{"formula": "ZrMnCoGe", "sg": "F-43m", "case": "+1.5% biaxial strain in the (001) plane", "xc": "B3LYP+SOC", "V/N [A^3/atom]": 14.2}
{"formula": "Cd3SnSe4", "sg": "I-42m", "case": "in the unit cell of Cd3ZnSe4", "xc": "DFT-HSE06", "remark": "without LO-TO splitting", "highest optical phonon frequency at Γ [cm^-1]": 221}
{"formula": "ZnGe3O4", "sg": "Pmm2", "xc": "MS-PBEl", "calculated minimum direct band gap [eV]": 2.063}
{"formula": "Ba4Hf3O10", "sg": "I4/mmm", "case": "+1.5% shear, axes [100] and [001]", "xc": "DFT-HSE06", "lowest optical-branch frequency at the BZ center (negative for an imaginary mode) [cm^-1]": 52.26}
{"formula": "LiTiRuP", "sg": "F-43m", "xc": "DFT-HSE06", "calculated bandgap energy [eV]": 1.82}
{"formula": "CdPd5As", "sg": "P4/mmm", "xc": "DFT-r2SCAN", "V/N [A^3/atom]": 16.1}
{"formula": "Ca2Cu3Ga", "sg": "Cm", "xc": "PBEsol+D3(BJ)", "D(E) averaged from about 0.2 eV below to about 0.2 eV above E_F [states/eV per atom]": 0.552}
{"formula": "AlNbO4", "sg": "F-43m", "xc": "r²SCAN-L", "remark": "doubtful", "hole eff. mass (directional harmonic avg.) [m0]": 2.376}